Calculated properties

crystal; case; functional; remark; log10 kf(200 °C) in s⁻¹; log10 kf(300 °C) in s⁻¹; log10 kf(400 °C) in s⁻¹; log10(k_rev/s⁻¹) at 300 °C, per site at unit coverages
the reaction Ru(CO)2* → Ru(CO)* + CO* on Ru(0001) precovered with 7.9 CO per nm²; 1.02 nm² cell; harmonic transition-state theory on optB88-vdW//rev-vdW-DF2; "the same calculation in rev-vdW-DF2 missed its lab check on clean surfaces' barriers; an adsorbed state may be short-lived; the barrier may be too high, as the path starts above the reactants' lowest state"; 2.4; 4.2; 5.5; 7.6
BOH* dissociation to OH* + B* at the (321) surface of molybdenum; -; harmonic transition-state theory on optB88-vdW//rev-vdW-DF2; the same calculation in rev-vdW-DF2 missed its lab check on barriers; 6.4; 7.5; 8.3; 4.4